Calculated properties

compound; symmetry; system; method; result
Hf2TiVO8; Pmmm; Ta substituting for Hf (site 1 of 2), 1 in 6; rev-vdW-DF2; "electronic density of states near the Fermi level (within about 0.4 eV) 0.342 states/eV per atom; DOS spin polarization near E_F 73.94 %; net μ_spin per cell 4.003 μB; largest local magnetic moment (spin contribution) 1.320 μB"
Sr3Pd7In2; R-3m; substitutional Ba on the Sr site (BaSr) (20-fold site), 1 in 12; DFT-r2SCAN; electronic density of states near the Fermi level (within about 0.4 eV) 0.413 states/eV per atom
Ni3CuO; Pm-3m; Ag substituting for Cu, 1 in 8; r²SCAN+rVV10; electronic density of states near the Fermi level (within about 0.4 eV) 1.013 states/eV per atom
La5InTe4; I4/m; -; vdW-DF3-opt1; electronic density of states near the Fermi level (within about 0.4 eV) 0.538 states/eV per atom